Calculated properties

- gaseous Sb(OEt), name: ethoxoantimony: ωB97M-V//ωB97X-D3(BJ) multiplicity of the electronic ground state 3
- gas-phase reaction LiCp → Li + Cp: PBE0-D3(BJ) Li-C internuclear distance to the outgoing ligand in the undissociated reactant 2.085 Å, total bond order to the leaving ligand (Wiberg-Mayer analysis) 0.26, Σq_Bader over the atoms of the leaving ligand, reactant state -0.87 e, electronic dissociation energy to unrelaxed fragments 375 kJ mol⁻¹
- amorphous gallium-zinc oxide (5:1 Ga:Zn), O atom (neighbours Ga at 1.83 Å (which has 3 O), Zn at 1.93 Å (4 O), Ga at 1.95 Å (6 O); 2.91 Å from the defect) at an O vacancy holding one H (charge 0; as H on metal; the missing O was bonded to 3 Ga; nearest metals Ga at 1.9 Å, Ga at 1.9 Å, Ga at 2.0 Å, Ga at 3.6 Å and Zn at 3.7 Å): LAK on r2SCAN geometries (remark: not checked against measurements; a learned potential made the glass; this form is never the stable one in HSE06) ¹⁷O isotropic hfcc -111 MHz, ¹⁷O hyperfine coupling Axx (smallest-magnitude principal value) -86.0 MHz, ¹⁷O hyperfine tensor eigenvalue of second-largest magnitude -87.0 MHz, principal value of A(¹⁷O) with the largest magnitude -159 MHz
- Ag (space group Fm3̄m), Zr substituting for Ag at the unstable stacking fault for 1/6[112̄] slip on (111): PBEsol on r2SCAN geometries (remark: not checked against measurements) segregation energy at the site closest to the fault plane (negative = bound) 0.003 eV, minimum segregation energy among sites near the fault, negative if attractive 0.006 eV
- polar orthorhombic HfO₂ (space group Pca2₁), substitutional Ta impurity at the Hf site: r²SCAN (remark: the spin is unsure) Ta site-projected magnetic moment inside the PAW augmentation sphere, defect charge -1 1.25 μB
- the reaction SiFCH3* → CH3* + SiF* on Si-terminated Mo3Si(110): rev-vdW-DF2 C-Si bond length in the transition state (breaking bond) 2.15 Å, modulus of the imaginary harmonic frequency of the transition structure on a rigid slab 237 cm^-1, net adsorbate charge at the transition state from Bader analysis -0.40 e, ΔZPE‡ (forward) -0.04 eV
- Mg-Si co-doped wurtzite AlN with 4.17% Mg and 4.17% Si on the cation sites, stress-free, one quasi-random Al44Mg2Si2N48 cell: r2SCAN+rVV10 mass density ρ 3.269 g/cm^3, effective polar phonon frequency perpendicular to the c axis 675 cm^-1, effective polar phonon frequency along c 620 cm^-1
- ZrF₂ + F⁺ + 2e⁻ channel in the electron ionization of gas-phase ZrF₃: B2GP-PLYP-D3(BJ)//ωB97X-D3(BJ) (remark: not checked against measurements; a ground state's spin is unsure) thermodynamic threshold energy at 0 K 24.30 eV